MnBi2 [Pnnm], on the lattice of MnSb2 | HSE06 hybrid DFT (remark: doubtful: it relaxed to a cell whose proportions differ from the given one's by over 8%) | magnetic moment per atom 1.51 Bohr magnetons per atom